Calculated properties

Within HSE06, Al$_2$Y (P6/mmm) (under biaxial strain of -1% in the (0001) plane) is found to have a density of states within about 0.2 eV of the Fermi energy of 0.335 states/eV per atom, a mean Fermi velocity ⟨v$_F$⟩ of 7.077 10⁵ m/s and an avg. in-plane stress (+ = tension) of -2.041 GPa.

B$_2$BaRh$_3$ (P6/mmm) (under biaxial strain of -2% in the (0001) plane) was studied in optB88-vdW, where its density of states within about 0.2 eV of the Fermi energy equals 0.459 states/eV per atom, its E$_{strain}$ equals 13.19 meV per atom and its avg. in-plane stress (+ = tension) equals -6.609 GPa.

Within MN15-L, Mg$_2$N$_2$Zr (P$\bar{3}$m1) ([0001] axis strained uniaxially by -3%) is found to have a density of states within about 0.2 eV of the Fermi energy of 0.222 states/eV per atom.

Co$_2$FeZn (Fm$\bar{3}$m) was studied in r2SCAN, where its density of states within about 0.2 eV of the Fermi energy equals 0.853 states/eV per atom, its mean Fermi velocity ⟨v$_F$⟩ equals 3.046 10⁵ m/s, its spin polarization ratio near the Fermi energy equals -62.80 % and its largest on-site spin moment equals 2.887 μ_B.